Simulation summary

| Formula | Case | Functional | Remark | ε(+1/0) − E_VBM, a-InGa3Zn2O8 [eV] | ε(+1/-1) − E_VBM, a-InGa3Zn2O8 [eV] |
|---|---|---|---|---|---|
| interstitial-type H defect near the boundary of non-crystalline HfO2 on non-crystalline InGa3Zn2O8 | 6.0 Å from interface 2 in a-HfO2, bonded to 1 O for q = +1 and to 2 Hf for q = -1 | DFT-r2SCAN | one site in one model; one charge is only metastable; not converged with the cell's size; the same calculation in HSE06 missed its lab check | 4.50 | 2.71 |